First-principles data

## a shorted capacitor of wurtzite Ga0.67Sc0.33N (0001) between Ir(111) electrodes, 8 cation planes thick, ordered alloy with zigzag chains of the rarer cation, fcc Ir strained to fit the film, abrupt single-domain model
PBEsol with a finer k-mesh on r2SCAN+rVV10 geometries results
remark: the same calculation in HSE06 missed its lab check
EC − EF at the interface that the polarisation points away from: 1.48 eV
electron Schottky barrier height with polarization pointing toward the interface: 1.98 eV
p-type Schottky barrier with polarisation pointing away from the interface: 1.58 eV
hole injection barrier at the electrode to which the polarization points: 1.08 eV

## subsurface interstitial N under the ferromagnetic Co(0001) surface, N adlayer at 10.5 at./nm² (5 at./cell), most weakly held atom buried at its energetically preferred site no more than 2.15 Å down, rest of the layer still on the surface
BEEF-vdW on rescaled rev-vdW-DF2 geometries results
remark: the same calculation in rev-vdW-DF2 missed its lab check on pure metals; metastable, as a structure with another adatom moved lies lower
energy relative to the adsorbed state N*: -0.11 eV